Computed values

isolated Pb adatom on clean β-Mo2N(001) by transition-state theory on r2SCAN+rVV10 with rev-vdW-DF2's prefactor (remark: this method missed its lab check on barriers; the slab's magnetism may be an artefact) => rate constant k_hop(25 °C) per path, easiest direction 0.0024 s⁻¹, rate constant k_hop(100 °C) per path, easiest direction 2.5 s⁻¹, rate constant k_hop(250 °C) per path, easiest direction 6600 s⁻¹, rate constant k_hop(400 °C) per path, easiest direction 520000 s⁻¹
reaction Ni(iPr-dad)2* → Ni(iPr-dad)* + iPr-dad* on Ni/Si-terminated NiSi(111) precovered with 2.6 H per nm², 1.54 nm² cell, iPr-dad: 1,4-diisopropyl-1,4-diazabutadiene by harmonic transition-state theory on optB88-vdW//rev-vdW-DF2 (remark: the same calculation in rev-vdW-DF2 missed its lab check on clean surfaces' barriers; the layer rearranges into a higher form than its reference, and a lower one may exist; DFT didn't follow the whole path; the saddle is mainly another motion than the bond's breaking; may be too fast, as any rise to the separated fragments isn't counted) => log10 of the forward rate constant in s⁻¹ at 200 °C 1.4, log10 of the forward rate constant in s⁻¹ at 300 °C 3.3, log10 of the forward rate constant in s⁻¹ at 400 °C 4.6